DFT results

| Compound | Space group | System | Method | Result |
|---|---|---|---|---|
| Mg3Ni8Y | R3m, rhombohedral | Ca_Mg (next to 4 Mg and 12 Ni), 1/12 substitution | vdW-DF | density of states within about 0.4 eV of the Fermi level 0.915 states/eV per atom |
| Cr9Mo3W | R3m, rhombohedral | - | HSE | density of states within about 0.4 eV of the Fermi level 0.668 states/eV per atom; energy of mixing from W4Cr9 and Mo4Cr9 in the R-3m structure 0.557 meV/atom |
| Cu2GeSTe3Zn | Cm, monoclinic | Hg_Zn, 1/4 substitution | HSE | density of states within about 0.4 eV of the Fermi level 0.015 states/eV per atom |
| 1T-NbS2 | P-3m1 | Si substituting for S, 1 in 18 | HISS | density of states within about 0.4 eV of the Fermi level 0.379 states/eV per atom |
| Hf3VN4 | R-3m | Nb substituting for Hf (site 1 of 3), 5.56% Nb | rev-vdW-DF2 | density of states within about 0.4 eV of the Fermi level 0.419 states/eV per atom |
| O2Ru | P42/mnm, tetragonal | Zr_Ru, 1/8 substitution | HSE | density of states within about 0.4 eV of the Fermi level 0.236 states/eV per atom |
| PRuY | P-62m, hexagonal | neutral V_P (next to 3 Ru and 6 Y), 27-atom supercell | HSE | density of states within about 0.4 eV of the Fermi level 0.340 states/eV per atom |
| AgBa4Zn | P4/mmm, tetragonal | - | HSE | density of states within about 0.4 eV of the Fermi level 0.918 states/eV per atom; shear modulus (Hill average) 9.35 GPa; Young's modulus (Hill average) 22.99 GPa; elastic constant C11 31.41 GPa; elastic constant C12 6.55 GPa; elastic constant C13 6.46 GPa |
| AlNb6V | Pm-3, cubic | Mo_V, 1/4 substitution | r2SCAN+rVV10 | density of states within about 0.4 eV of the Fermi level 0.938 states/eV per atom |
| MgLaSn | P63/mmc | As substituting for Sn, 1 in 12 | GGA-PBEsol | density of states within about 0.4 eV of the Fermi level 0.395 states/eV per atom |
| AgGe2In3Y3 | P31m, trigonal | - | HSEsol | density of states within about 0.4 eV of the Fermi level 0.369 states/eV per atom |
| AuHTe | P-1, triclinic | - | HSE06+D3(BJ) | density of states within about 0.4 eV of the Fermi level 0.093 states/eV per atom |
| Au8Ag3Ga2 | Cmmm | - | r2SCAN+SOC | density of states within about 0.4 eV of the Fermi level 0.302 states/eV per atom |
| CoTa2 | I4/mcm, tetragonal | Bi_Ta, 1/16 substitution | OFR2 | density of states within about 0.4 eV of the Fermi level 0.944 states/eV per atom |
| Ge6Ni5Ti5 | Pm, monoclinic | - | LDA | density of states within about 0.4 eV of the Fermi level 0.707 states/eV per atom |
| rhombohedral Sb | R-3m, rhombohedral | Fe_Sb, 1/32 substitution | GGA-PBEsol | density of states within about 0.4 eV of the Fermi level 0.447 states/eV per atom |
| Se3Te3TiZr2 | Cm, monoclinic | - | r2SCAN+D3(BJ) | density of states within about 0.4 eV of the Fermi level 0.255 states/eV per atom |
| CuNi5Te8 | I-4m2, tetragonal | - | AM05 | density of states within about 0.4 eV of the Fermi level 0.644 states/eV per atom |
| MgPtAl | Pnma | neutral Mg vacancy, 24-atom cell | r²SCAN | density of states within about 0.4 eV of the Fermi level 0.346 states/eV per atom |
| Cu2GeTe3 | Fdd2, orthorhombic | neutral V_Ge, 24-atom supercell | r²SCAN | density of states within about 0.4 eV of the Fermi level 0.461 states/eV per atom |
| Ca3N3Ni4Si4 | I4/mmm, tetragonal | - | HSE03 | density of states within about 0.4 eV of the Fermi level 0.198 states/eV per atom |
| Hf3NiSb2Zr3 | P31m, trigonal | neutral H_i, 27-atom supercell | r2SCAN+SOC | density of states within about 0.4 eV of the Fermi level 0.607 states/eV per atom |
| Ga3In3PSb5 | Pmm2, orthorhombic | neutral Ga_Sb (site 2 of 3), 24-atom supercell | rev-vdW-DF2 | density of states within about 0.4 eV of the Fermi level 0.270 states/eV per atom |
| C5O3Ti8 | R-3m, rhombohedral | neutral V_Ti (next to 4 C and 2 O), 32-atom supercell | HSE | density of states within about 0.4 eV of the Fermi level 0.234 states/eV per atom |